{"formula": "orthorhombic B1 Fe1 Ni1", "sg": "Ima2, orthorhombic", "xc": "PBEsol", "density of states within about 0.4 eV of the Fermi level [states/eV per atom]": 0.811, "spin polarisation near the Fermi level [%]": -39.01, "largest spin moment on one atom [μB]": 1.852}
{"formula": "orthorhombic Nb1 Ni2 Ti1", "sg": "Imma, orthorhombic", "xc": "TM", "density of states within about 0.4 eV of the Fermi level [states/eV per atom]": 0.761}
{"formula": "tetragonal Li2 Ru1 Zr3", "sg": "P4/mmm, tetragonal", "xc": "r2SCAN", "density of states within about 0.4 eV of the Fermi level [states/eV per atom]": 0.942}
{"formula": "tetragonal Al4 Sc1 Ta2", "sg": "I4/mmm, tetragonal", "case": "Zr substituting for Ta, sublattice concentration 1/8", "xc": "PBEsol", "density of states within about 0.4 eV of the Fermi level [states/eV per atom]": 0.518}
{"formula": "tetragonal Ag3 Ba2 Bi4 Pd1", "sg": "P-4m2, tetragonal", "case": "Mg substituting for Ag (4-fold site), 8.33% Mg-doped", "xc": "EV93", "remark": "doubtful", "density of states within about 0.4 eV of the Fermi level [states/eV per atom]": 0.426}
{"formula": "hexagonal Ni1 Po1", "sg": "P63/mmc, hexagonal", "case": "Au substituting for Ni, sublattice concentration 1/16", "xc": "HSE12", "density of states within about 0.4 eV of the Fermi level [states/eV per atom]": 0.393}
{"formula": "monoclinic La1 Ni4 Zn8", "sg": "C2/m, monoclinic", "case": "Cu substituting for Zn (10-fold site), sublattice concentration 1/16", "xc": "r2SCAN", "density of states within about 0.4 eV of the Fermi level [states/eV per atom]": 0.526}
{"formula": "cubic Au3 V1", "sg": "Pm-3m, cubic", "xc": "PBEsol", "remark": "doubtful", "density of states within about 0.4 eV of the Fermi level [states/eV per atom]": 1.007}
{"formula": "Ta2FeB2", "sg": "P4/mbm", "case": "neutral Fe vacancy, 30-atom cell", "xc": "r2SCAN", "density of states within about 0.4 eV of the Fermi level [states/eV per atom]": 0.362, "spin polarisation near the Fermi level [%]": 29.97, "net spin moment of the cell [μB]": 9.136, "largest spin moment on one atom [μB]": 2.005}
{"formula": "TiAl3-type VPt3", "case": "Cd substituting for vanadium, sublattice concentration 1/8", "xc": "PBEsol", "density of states within about 0.4 eV of the Fermi level [states/eV per atom]": 0.934}
{"formula": "monoclinic Au1 Cu7 Sn8", "sg": "P2/m, monoclinic", "case": "Bi substituting for Sn (site 3 of 3), sublattice concentration 1/16", "xc": "r2SCAN", "density of states within about 0.4 eV of the Fermi level [states/eV per atom]": 0.323}
{"formula": "hexagonal Al1 Zn7", "sg": "P-6m2, hexagonal", "case": "In substituting for Zn (site 3 of 3), sublattice concentration 1/21", "xc": "PBEsol", "density of states within about 0.4 eV of the Fermi level [states/eV per atom]": 0.266}
{"formula": "monoclinic As2 Cu1 Y1", "sg": "C2/m, monoclinic", "case": "neutral Cu self-interstitial, 32-atom simulation cell", "xc": "HSE06", "density of states within about 0.4 eV of the Fermi level [states/eV per atom]": 0.126}
{"formula": "trigonal C5 Nb2 Si3", "sg": "P3m1, trigonal", "case": "neutral missing C atom (site 2 of 5), 40-atom simulation cell", "xc": "vdW-DF-C09", "density of states within about 0.4 eV of the Fermi level [states/eV per atom]": 0.366}
{"formula": "fluorite-type CoSi2", "sg": "Fm-3m", "case": "Cd substituting for Si, 25% Cd", "xc": "PBEsol", "density of states within about 0.4 eV of the Fermi level [states/eV per atom]": 0.587}
{"formula": "rhombohedral Ru4 Ti3 W1", "sg": "R-3m, rhombohedral", "xc": "r2SCAN+SOC", "density of states within about 0.4 eV of the Fermi level [states/eV per atom]": 0.993}
{"formula": "L21 MnCo2Al", "xc": "HSE06", "density of states within about 0.4 eV of the Fermi level [states/eV per atom]": 0.648, "spin polarisation near the Fermi level [%]": -48.94, "largest spin moment on one atom [μB]": 3.459}
{"formula": "tetragonal B2 V1 W2", "sg": "P4/mbm, tetragonal", "case": "Ti substituting for vanadium, sublattice concentration 1/6", "xc": "r2SCAN", "density of states within about 0.4 eV of the Fermi level [states/eV per atom]": 0.408}
{"formula": "hexagonal HfB2", "case": "Al substituting for Hf, 12.5% Al-doped", "xc": "OFR2", "density of states within about 0.4 eV of the Fermi level [states/eV per atom]": 0.090}
{"formula": "tetragonal Au2 Mg3 Sc2 Zn1", "sg": "P-4m2, tetragonal", "case": "Ga substituting for Zn, sublattice concentration 1/4", "xc": "HSE06", "density of states within about 0.4 eV of the Fermi level [states/eV per atom]": 0.381}
{"formula": "Ti4Ru3Cu", "sg": "Fmmm", "xc": "r2SCAN", "density of states within about 0.4 eV of the Fermi level [states/eV per atom]": 0.574}
{"formula": "triclinic Al2 Au8 Mg1", "sg": "P-1, triclinic", "case": "Ga substituting for Al, sublattice concentration 1/6", "xc": "HSE06", "density of states within about 0.4 eV of the Fermi level [states/eV per atom]": 0.207}
{"formula": "Fe3Co5", "sg": "P4mm", "case": "Mo substituting for Fe (site 1 of 3), 1 in 12", "xc": "PBEsol", "density of states within about 0.4 eV of the Fermi level [states/eV per atom]": 1.020, "spin polarisation near the Fermi level [%]": -47.34, "net spin moment of the cell [μB]": 59.53, "largest spin moment on one atom [μB]": 2.686}
{"formula": "rhombohedral B1 Zr2", "sg": "R3m, rhombohedral", "case": "neutral missing Zr atom (site 1 of 4), 24-atom simulation cell", "xc": "r2SCAN-L", "density of states within about 0.4 eV of the Fermi level [states/eV per atom]": 0.803}